First-principles data

crystal; theory; remark; result
a-ITO (Sn:In = 60:40); r2SCAN+rVV10; a learned potential made the glass; mass density (ρ) 6.66 g/cm3
a-Ge–Se (44 at.% Ge and 56 at.% Se); r2SCAN+rVV10; "a learned potential made the glass; this method failed its lab check; its conductivities tend to be low"; "AF thermal conductivity at 100 K 0.163 W m-1 K-1; AF thermal conductivity at 150 K 0.175 W m-1 K-1; AF thermal conductivity at 200 K 0.180 W m-1 K-1; AF thermal conductivity at 250 K 0.183 W m-1 K-1; AF thermal conductivity at 400 K 0.186 W m-1 K-1; AF thermal conductivity at 500 K 0.187 W m-1 K-1"
amorphous titanium niobium oxide (Nb/(Ti+Nb) = 0.19); r2SCAN; a learned potential made the glass; total dielectric constant (electronic + ionic) 29.018
a-B0.705N0.295:H (22 at.% H, ρ = 2.413 g/cm³); r2SCAN+rVV10; a learned potential made the glass; cell pressure 9.2 GPa
amorphous Al79La14B7 oxynitride with 10% N; r2SCAN+rVV10; a learned potential made the glass; "ε∞ 3.14; static dielectric constant (electronic + ionic) 11.0"
amorphous aluminum boron calcium silicon oxide (B/(Al+B+Ca+Si) = 0.29, Ca/(Al+B+Ca+Si) = 0.17, Si/(Al+B+Ca+Si) = 0.12); r2SCAN+rVV10; a learned potential made the glass; "mass density (ρ) 2.632 g/cm3; E 84.000 GPa; mean cation coordination number 4.327; average distance between bonded atoms 1.847 Å; energy of formation from the elements -3.037 eV/atom"
a-Sn–Ge–Te (12 at.% Sn, 22 at.% Ge and 66 at.% Te); r2SCAN+rVV10; a learned potential made the glass; mass density (ρ) 5.68 g/cm3
a-Si0.458C0.153N0.389:H (28 at.% H, ρ = 2.725 g/cm³); r2SCAN+rVV10; a learned potential made the glass; cell pressure 6.0 GPa